Q: What does optB88-vdW//r2SCAN+rVV10 give for HfCl4 adsorbed on a full inhibitor layer of 1-octanethiol (bound by OctSH → C8H17S* + ½ H2; 5.7 per nm²) on pristine Ru(0001) (in-plane cell area 1.57 nm²) (remark: not checked against measurements)?
A: The molecular adsorption energy (negative if bound) is -0.41 eV.